## IrRbS2 [R-3m]
r2SCAN meta-GGA results
remark: without LO-TO splitting
ω_max(Γ): 346 cm^-1